Simulation summary

formula & space group & case & functional & remark & result \\
\hline
Al(CH₃)₂ + HF abstraction channel of the gas-phase F + AlH(CH₃)₂ reaction & - & - & ωB97X-D3(BJ) & - & entropy of reaction at 298 K and 1 bar 9.0 J/(mol K); reaction zero-point energy change ΔE_ZPE 5.3 kJ mol⁻¹ \\
amorphous In-Ga-Zn-O (In:Ga:Zn = 3:1:1) & - & Zn atom (bonded to 3 O; to 4 O without the defect; 3.47 Å from the defect) at an O vacancy (charge 0; the missing O was bonded to 2 In and 1 Ga; nearest metals In at 1.4 Å, Ga at 1.8 Å, In at 2.9 Å, In at 3.3 Å and Zn at 3.5 Å) & LAK on r²SCAN geometries & such values missed their lab check; a learned potential made the glass; includes a lasting rearrangement of the glass & ⁶⁷Zn quadrupolar coupling constant C_Q 46.3 MHz \\
rutile SnO₂ & #136 & phosphorus-on-oxygen substitution (P(O)) & hybrid DFT (HSE06) & an unsure finite-size correction; the host's gap may be too narrow; not checked against measurements & E(7+/5+) - E_VBM 0.98 eV; E_CBM - E(7+/5+) 1.88 eV \\
cubic AlOs & #221 & vacancy-mediated migration of zinc, on Os's site, paired with a vacancy of Os & DFT (r2SCAN) & - & QB(Zn, TS) from Bader charge analysis -0.29 e; μ(Zn) at the transition state 0 Bohr magnetons; transition-state relaxation volume 4.0 Å3; minimum Zn-Al distance at the transition state 2.65 Å; minimum Zn-Os distance at the transition state 2.90 Å \\
an adatom of W on free-standing monolayer WSe2 (2H) under 2% biaxial compression & - & - & rev-vdW-DF2 & the same atoms are lower as another defect; not checked against measurements & binding energy of the free neutral atom to the sheet (positive if bound) 1.26 eV \\
amorphous In-Ga oxide (In:Ga = 1:5) & - & O atom (bonded to 4 Ga; 3.13 Å from the defect) at an O vacancy holding two H (charge +2; as one H on metal and a hydroxyl; the missing O was bonded to 3 Ga; nearest metals Ga at 1.9 Å, Ga at 1.9 Å, Ga at 3.1 Å, Ga at 3.8 Å and Ga at 3.9 Å) & LAK on r²SCAN geometries & such values missed their lab check; a learned potential made the glass & ¹⁷O C_Q -2.14 MHz \\
amorphous InGaZnO₄ slab bearing 6.9 OH per square nanometer of surface & - & band of the Ga-O stretch of O bonded to Ga and Si (one mode per cell) at the reacting site after the step O-SiH2(NEt2)* + H2O → O-SiH2(OH)* + HNEt2 (earlier: SiH2(NEt2)2 binds at O-H and loses NEt2 as HNEt2), 1.2 nm² cell & r²SCAN+rVV10 & one small patch, and a learned potential made the glass; the product may have lower forms & avg. bond length (stretching bonds) 1.797 Å; interatomic force constant along the bond axis, from the Cartesian Hessian 17.3 eV/Å²; fraction of the band's vibrational character from the assigned motion 60 % \\
Sn_Ga-H complex near the a-HfO₂/a-InGaZnO₄ interface & - & 1.2 Å into the amorphous InGaZnO4 from interface 1 & HISS & one site in one model; includes a wider rearrangement of the stack; an unsure charge correction; not checked against measurements & detachment energy of hydrogen as a free atom, with the charge state staying at +1 0.91 eV; energy required to remove the H atom to a free atom, with the Fermi level at the VBM of amorphous InGaZnO₄ 6.11 eV; binding energy Eb referenced to an isolated H atom, positive for a bound state, for the Fermi level at the middle of the amorphous InGaZnO₄ band gap 4.33 eV; energy released on binding a free H atom, with the Fermi level at the conduction-band minimum of amorphous InGaZnO₄ 2.55 eV \\
AgInP₂Se₆ monolayer isostructural with monolayer CuInP₂S₆ & - & in a form with no polar shift, on its own relaxed lattice & DFT (r2SCAN) & not checked against measurements; it has no polar well & E_rel (reference: polar phase) -0.02 meV per 10-atom cell \\
cubic Sc2O3 & Ia-3 & Nb on Sc's site, on the 8a site with 6 O neighbours at a mean 2.12 Å, with the pure elements as reservoirs & r²SCAN with HSE06 band edges & not checked against measurements & formation energy for EF in the middle of the band gap 1.95 eV; most stable charge state with the Fermi level at midgap 2 e \\
GeS₂ glass & - & reaction S-S + HBr → S-Br + H-S of one molecule with one S-S bond, at one 2.06 Å bond picked as typical, with the attacked S bonded to 2 S, and the leaving S to 1 S and 1 Ge at an angle of 96° to the bond & r²SCAN on r²SCAN+rVV10 geometries & the same calculation in r2SCAN+rVV10 missed its lab check on reaction energies; a learned potential made the glass & reaction energy ΔE referenced to the isolated molecule and the bare glass, negative if favorable 1.02 eV \\
polar orthorhombic (Pca21) HfO₂ with La on 12.5% of the cation sites and compensating vacancies on 3.12% of the O sites & - & (001) film at +2% biaxial strain, one quasi-random Hf28La4O62 cell, single domain, axis 1 the long one and 3 along the polarization as counted from fluorite & DFT (PBEsol) & not checked against measurements; the polar phase is strongly distorted & piezoelectric coefficient e33 -1.17 C/m2; piezoelectric coefficient e31 -1.72 C/m2; piezoelectric coefficient e32 -1.70 C/m2; piezoelectric coefficient e15 -0.11 C/m2; piezoelectric coefficient e24 0.38 C/m2 \\